formula & space group & method & formation energy per atom [eV/atom] \\
\hline
NbReS2Te2 & Pmn21 & r2SCAN+D3(BJ) & -0.58 \\
intermetallic Fe$_{2}$Ni & P$\bar{3}$m1 & MACE-MPA-0 (machine-learned potential) & 0.06 \\